Ti4NbCN4 (R3m), neutral V(Nb) defect, 40-atom host supercell
functional: HSE
DOS within ~0.4 eV of EF: 0.267 states/eV per atom

Rh4ZnGe2 (P4/mmm), In(Zn) defect, 1 out of 4
functional: r2SCAN+rVV10
DOS within ~0.4 eV of EF: 0.316 states/eV per atom

CaCuO2 (P4/mmm), Cl(O) defect, 1 out of 16
functional: r²SCAN
DOS within ~0.4 eV of EF: 0.162 states/eV per atom

La2IrPt3Si4 (P-4m2), Pd(Pt) defect (4-fold site), 1 out of 12
functional: TM
DOS within ~0.4 eV of EF: 0.494 states/eV per atom